Calculated properties

When an F atom (bonded to C; F-C 1.36 Å; one of 3 alike) of intact adsorbed hexafluoroacetylacetone (enol) on clean monoclinic HfO2(001) surface (adsorbate coverage of 0.95 per nm²) is calculated with PBEsol ΔSCF on r²SCAN+rVV10 geometries (remark: its lab check passed, but had no case like this; the surface is metastable, as it has a lower form; at best metastable, as a reacted form is lower; a bond of the surface opens), the binding energy Eb of the fluorine 1s level with respect to the vacuum level of the surface without adsorbates (calibrated to one measured line) is 693.29 eV.

We ran r²SCAN ΔSCF on r²SCAN+rVV10 geometries on an F atom (in F4S; bonded to S; F-S 1.58 Å) of reacted SF6 (split into F4S (on La) and 2 × F (on La)) on clean h-La2O3(0001) surface (adsorbate coverage of 0.83 per nm²) (remark: its lab check passed, but had no case like this; other products may be lower; a little less sure, as it converged slowly) and found that its binding energy Eb of the fluorine 1s level with respect to the vacuum level of the surface without adsorbates (calibrated to one measured line) is 692.76 eV.

When an F atom (bonded to Si of the surface) of reacted NF3 (split into FN (on Ge and Si), F (on Si) and F (on Ge)) on Cl-terminated Si0.5Ge0.5(100)-(2×1) (one Cl per dimer atom) (adsorbate coverage of 0.82 per nm²) is calculated with PBEsol ΔSCF on r²SCAN+rVV10 geometries (remark: one random arrangement of the alloy; other products may be lower), the binding energy Eb of the fluorine 1s level with respect to the vacuum level of the surface without adsorbates (calibrated to one measured line) is 691.38 eV.

When a surface F atom (bonded to Sn of the adsorbate; 0.4 Å above the adsorbate-free surface's top heavy atom) beside reacted Sn(NMe2)4 (split into C6H18FN3Sn (with F from the slab, with no bond to the surface) and C2H6N (on Si)) on Si(100)-(2×1) with two F atoms per dimer, one at each end (adsorbate coverage of 0.85 per nm²) is calculated with HSE06 ΔSCF on r²SCAN+rVV10 geometries (remark: its lab check passed, but had no case like this; other products may be lower), the binding energy Eb of the fluorine 1s level with respect to the vacuum level of the surface without adsorbates (calibrated to one measured line) is 689.98 eV.

When an F atom (in F6W; bonded to W, and to 2 Zn of the surface) of reacted WF6 (split into F5W (on O and Zn) and F (on Zn)) on fluorinated wurtzite ZnO(10-10), with 11.9 F per nm² (coverage 0.75 per nm²) is calculated with HSE06 ΔSCF on r²SCAN+rVV10 geometries (remark: its lab check passed, but had no case like this; the surface is metastable, as it has a lower form; other products may be lower), the binding energy Eb of the fluorine 1s level with respect to the vacuum level of the surface without adsorbates (calibrated to one measured line) is 692.20 eV.

When an F atom (bonded to C; F-C 1.31 Å) of intact adsorbed octafluorocyclobutane on bare β-Si3N4(0001) (coverage 0.67 per nm²) is calculated with HSE06 ΔSCF on r²SCAN+rVV10 geometries (remark: its lab check passed, but had no case like this; the surface is metastable, as it has a lower form; at best metastable, as a reacted form is lower), the binding energy Eb of the fluorine 1s level with respect to the vacuum level of the surface without adsorbates (calibrated to one measured line) is 694.77 eV.

We ran r²SCAN ΔSCF on r²SCAN+rVV10 geometries on an F atom (bonded to Ge of the surface) of reacted NF3 (split into F2N (on Ge) and F (on Ge)) on Ge(100)-(2×1) with two H atoms per dimer, one at each end (adsorbate coverage of 0.78 per nm²) (remark: other products may be lower) and found that its binding energy Eb of the fluorine 1s level with respect to the vacuum level of the surface without adsorbates (calibrated to one measured line) is 688.90 eV.

When an F atom (bonded to Hf, and to Zr of the surface; one of 2 alike) of intact adsorbed HfF4 on monoclinic ZrO2(-111) hydroxylated to 4.5 bridged OH groups/nm² (adsorbate coverage of 0.75 per nm²) is calculated with HSE06 ΔSCF on r²SCAN+rVV10 geometries (remark: its lab check passed, but had no case like this; a bond of the surface opens), the binding energy Eb of the fluorine 1s level with respect to the vacuum level of the surface without adsorbates (calibrated to one measured line) is 690.15 eV.

When a surface F atom (bonded to 3 Y; 0.3 Å above the adsorbate-free surface's top heavy atom) beside reacted SiMe3Cl (split into C3H9Si (on O) and Cl (on Y)) on fluorinated bixbyite-type Y2O3(111) with 3.1 F atoms/nm² in bridge sites (adsorbate coverage of 0.52 per nm²) is calculated with HSE06 ΔSCF on r²SCAN+rVV10 geometries (remark: its lab check passed, but had no case like this; other products may be lower), the binding energy Eb of the fluorine 1s level with respect to the vacuum level of the surface without adsorbates (calibrated to one measured line) is 688.16 eV.

We ran PBEsol ΔSCF on r²SCAN+rVV10 geometries on an F atom (bonded to Al of the surface; accepting 2 H bonds from O) of reacted HF (split into F (on Al) and H (on O)) on α-Al2O3(1-102) after hydroxylation, with 4.1 OH/nm² in terminal and 4.1 OH/nm² in bridging positions (adsorbate coverage of 0.82 per nm²) (remark: its lab check passed, but had no case like this; other products may be lower) and found that its binding energy Eb of the fluorine 1s level with respect to the vacuum level of the surface without adsorbates (calibrated to one measured line) is 689.87 eV.

We ran r²SCAN ΔSCF on r²SCAN+rVV10 geometries on an F atom (bonded to C; F-C 1.31 Å; one of 2 alike) of intact adsorbed hexafluorobutadiene on clean MgO(100) surface (adsorbate coverage of 0.71 per nm²) (remark: its lab check passed, but had no case like this; at best metastable, as a reacted form is lower) and found that its binding energy Eb of the fluorine 1s level with respect to the vacuum level of the surface without adsorbates (calibrated to one measured line) is 692.78 eV.

When an F atom (bonded to C; one of 3 alike) of intact adsorbed CF3 on clean NiSi(010) (Pnma setting, b the shortest axis) (adsorbate coverage of 0.89 per nm²) is calculated with r²SCAN ΔSCF on r²SCAN+rVV10 geometries (remark: its lab check passed, but had no case like this; the thin slab distorts; the surface is metastable, as it has a lower form; at best metastable, as a reacted form is lower), the F 1s core-level binding energy relative to EF (calibrated against one experimental peak) is 686.68 eV.

When an F atom (in ClF; bonded to Cl) of reacted ClF3 (split into ClF2 (on In and O) and F (on In)) on uncovered (111) face of In2O3 in its bixbyite form (adsorbate coverage of 0.56 per nm²) is calculated with r²SCAN ΔSCF on r²SCAN+rVV10 geometries (remark: its lab check passed, but had no case like this; other products may be lower; less sure, as electrons probably drifted into a level that the hole pulls down), the binding energy Eb of the fluorine 1s level with respect to the vacuum level of the surface without adsorbates (calibrated to one measured line) is 690.49 eV.

We ran r²SCAN ΔSCF on r²SCAN+rVV10 geometries on an F atom (in F4Mo; bonded to Mo; F-Mo 1.83 Å) of reacted MoF6 (split into F4Mo (on Ga and O) and 2 × F (on Ga)) on bare β-Ga2O3(010) (coverage 0.73 per nm²) (remark: its lab check passed, but had no case like this; the surface is metastable, as it has a lower form; other products may be lower; less sure, as electrons probably drifted into a level that the hole pulls down) and found that its binding energy Eb of the fluorine 1s level with respect to the vacuum level of the surface without adsorbates (calibrated to one measured line) is 690.89 eV.

We ran PBEsol ΔSCF on r²SCAN+rVV10 geometries on an F atom (bonded to Ta of the surface; one of 4 alike) of reacted SF4 (split into S (on Ta) and 4 × F (on Ta)) on clean cubic TaN(100) in a distorted geometry (adsorbate coverage of 0.65 per nm²) (remark: its lab check passed, but had no case like this; the thin slab distorts; the surface is metastable, as it has a lower form; the slab is probably too thin, so it may be 0.4 eV off; other products may be lower) and found that its F 1s core-level binding energy relative to EF (calibrated against one experimental peak) is 684.17 eV.

When an F atom (in F5W; bonded to W; accepting an H bond from O; one of 4 alike) of the adsorbed product of the step O-H* + WF6 → O-WF5* + HF on hydroxylated rutile SnO2(110), with 4.7 terminal OH and 4.7 bridging OH per nm² (coverage 0.78 per nm²) is calculated with r²SCAN ΔSCF on r²SCAN+rVV10 geometries (remark: its lab check passed, but had no case like this; the product may have lower forms), the binding energy Eb of the fluorine 1s level with respect to the vacuum level of the surface without adsorbates (calibrated to one measured line) is 691.01 eV.